DFT results

At the MACE-MPA-0 (machine-learned potential) level, a (100)-oriented surface of DyFe2Ge2 (No. 139) (4.0 Å film) shows a surface energy of 1.43 J/m^2.